Computed values

compound, space group, case, theory, remark, result
XeF2 adsorbed on bare hexagonal La2O3(0001), -, "coverage 0.83 per nm², reacted: split into Xe (on La) and 2 × F (on La), 2 Xe-F bonds opened", ωB97M-V//r²SCAN+rVV10, not checked against measurements; other products may be lower, reactive adsorption energy from the gas (negative if exothermic) -4.71 eV
Al1 Pt1, P2_13, "substrate-free layer, 1.22 nm thick, parallel to the (100) plane, thickness 10 atomic layers, each face terminated by Al and Pt and cut 0.92 Å above the subsurface Al/Pt layer, ordered O adatoms on the top face only, areal density 4.2 nm⁻²", r2SCAN meta-GGA, not checked against measurements, "adsorption energy per O atom (against ½ O2, negative if bound, without zero-point energy) -2.81 eV"